Task: estimate the r²SCAN result for SrAuAl₃ (I4mm).
Answer: nearest-neighbour bond length d(Au–Al) 2.58 angstrom and nearest-neighbour bond length d(Sr–Al) 3.31 angstrom

Task: estimate the r²SCAN result for Mg₈GaAl₂ (Immm).
Answer: nearest-neighbour bond length d(Mg–Ga) 2.72 angstrom, nearest-neighbour bond length d(Mg–Al) 2.92 angstrom and Mg–Mg nearest-neighbor distance 2.97 angstrom

Task: estimate the r2SCAN+rVV10 result for C₈H₇I₂NS₂ (Pna2₁).
Answer: nearest-neighbour bond length d(C–H) 1.08 angstrom, nearest-neighbour bond length d(C–N) 1.35 angstrom, C–C nearest-neighbor distance 1.39 angstrom, nearest-neighbour bond length d(C–S) 1.69 angstrom, nearest-neighbour bond length d(S–I) 2.75 angstrom and I–I nearest-neighbor distance 2.84 angstrom

Task: estimate the r²SCAN result for PrCuSn₂ (Cmcm).
Answer: nearest-neighbour bond length d(Cu–Sn) 2.49 angstrom and nearest-neighbour bond length d(Pr–Sn) 3.39 angstrom

Task: estimate the r²SCAN result for Nb₂PdTe₄ (C2/m).
Answer: nearest-neighbour bond length d(Nb–Te) 2.75 angstrom and nearest-neighbour bond length d(Pd–Te) 2.75 angstrom

Task: estimate the r²SCAN result for Fe3Rh4Pt (Pmma).
Answer: nearest-neighbour bond length d(Fe–Rh) 2.61 angstrom and nearest-neighbour bond length d(Rh–Pt) 2.66 angstrom

Q: What does r²SCAN give for Y₇PtS₅ (Cmcm)?
A: The nearest-neighbour bond length d(Y–S) is 2.71 angstrom and the nearest-neighbour bond length d(Y–Pt) is 2.85 angstrom.

Q: What does r2SCAN+rVV10 give for Cs₃CeNd₂S₆ (C2/m)?
A: The nearest-neighbour bond length d(Nd–S) is 2.87 angstrom, the nearest-neighbour bond length d(Ce–S) is 2.88 angstrom and the nearest-neighbour bond length d(Cs–S) is 3.49 angstrom.

Task: estimate the r²SCAN result for CuIn₂Ga₈ (P4/mmm).
Answer: nearest-neighbour bond length d(Cu–Ga) 2.48 angstrom, Ga–Ga nearest-neighbor distance 2.75 angstrom and nearest-neighbour bond length d(In–Ga) 3.00 angstrom

Q: What does r²SCAN give for Cu2Pd3Se4 (P21/c)?
A: The nearest-neighbour bond length d(Cu–Se) is 2.40 angstrom and the nearest-neighbour bond length d(Pd–Se) is 2.46 angstrom.

Task: estimate the r²SCAN result for distrontium germanide (Sr₂Ge) (Fm3̄m).
Answer: nearest-neighbour bond length d(Sr–Ge) 3.31 angstrom

Q: What does r²SCAN give for Sr₅Mg₄Al (P4/mmm)?
A: The nearest-neighbour bond length d(Sr–Al) is 3.46 angstrom and the nearest-neighbour bond length d(Sr–Mg) is 3.62 angstrom.

Task: estimate the r²SCAN result for MgFe₃Pd₁₂ (P4/mmm).
Answer: nearest-neighbour bond length d(Fe–Pd) 2.68 angstrom, Pd–Pd nearest-neighbor distance 2.72 angstrom and nearest-neighbour bond length d(Mg–Pd) 2.74 angstrom

Task: estimate the r²SCAN result for Sr₅ZrTi₄O₁₅ (R3̄m).
Answer: nearest-neighbour bond length d(Ti–O) 1.93 angstrom, nearest-neighbour bond length d(Zr–O) 2.06 angstrom and nearest-neighbour bond length d(Sr–O) 2.74 angstrom

Q: What does r²SCAN give for Co₃Rh (Pm3̄m)?
A: The Co–Co nearest-neighbor distance is 2.56 angstrom and the nearest-neighbour bond length d(Co–Rh) is 2.56 angstrom.

Task: estimate the r2SCAN+U result for RbMgCrF₆ (Imma).
Answer: nearest-neighbour bond length d(Cr–F) 1.89 angstrom, nearest-neighbour bond length d(Mg–F) 1.94 angstrom and nearest-neighbour bond length d(Rb–F) 2.91 angstrom

Q: What does r²SCAN give for HoMn₄Al₈ (I4/mmm)?
A: The Mn–Mn nearest-neighbor distance is 2.54 angstrom, the nearest-neighbour bond length d(Mn–Al) is 2.57 angstrom and the nearest-neighbour bond length d(Ho–Al) is 3.03 angstrom.

Task: estimate the r²SCAN result for ScRh₂ (Fd3̄m).
Answer: Rh–Rh nearest-neighbor distance 2.58 angstrom and nearest-neighbour bond length d(Sc–Rh) 3.02 angstrom

Q: What does r²SCAN give for Fe3Ir5 (Cmmm)?
A: The nearest-neighbour bond length d(Fe–Ir) is 2.58 angstrom and the Ir–Ir nearest-neighbor distance is 2.66 angstrom.

Q: What does r²SCAN give for CaMgIrGe₂ (I4̄m2)?
A: The Ge–Ge nearest-neighbor distance is 2.53 angstrom, the nearest-neighbour bond length d(Ir–Ge) is 2.56 angstrom, the nearest-neighbour bond length d(Mg–Ge) is 2.56 angstrom and the nearest-neighbour bond length d(Ca–Ge) is 3.17 angstrom.

Task: estimate the r²SCAN result for strontium tantalum oxynitride (SrTaO₂N) (Ima2).
Answer: nearest-neighbour bond length d(Ta–N) 1.96 angstrom, nearest-neighbour bond length d(Ta–O) 1.98 angstrom and nearest-neighbour bond length d(Sr–O) 2.59 angstrom

Task: estimate the r²SCAN result for La₈IrIn₃ (P6₃mc).
Answer: nearest-neighbour bond length d(La–Ir) 2.93 angstrom and nearest-neighbour bond length d(La–In) 3.27 angstrom

Task: estimate the r²SCAN result for TiTa₃B₄ (Pmm2).
Answer: B–B nearest-neighbor distance 1.86 angstrom, nearest-neighbour bond length d(Ti–B) 2.37 angstrom and nearest-neighbour bond length d(Ta–B) 2.38 angstrom

Q: What does r²SCAN give for LiCu₂PSe₄ (I4̄2m)?
A: The nearest-neighbour bond length d(P–Se) is 2.25 angstrom, the nearest-neighbour bond length d(Cu–Se) is 2.40 angstrom and the nearest-neighbour bond length d(Li–Se) is 2.59 angstrom.